{"formula": "gas-phase dissociative ionization e⁻ + Zn(NEt2) → Zn⁺ + NEt2 + 2 e⁻", "xc": "CCSD(T)//ωB97X-D3(BJ)", "remark": "not checked against measurements", "thermochemical threshold at 0 K [eV]": 10.02}
{"formula": "dissociative electron capture by gaseous CuHF to give CuH + F⁻", "xc": "r2SCAN-D4//ωB97X-D3(BJ)", "remark": "not checked against measurements", "thermochemical threshold at 0 K [eV]": 0.23}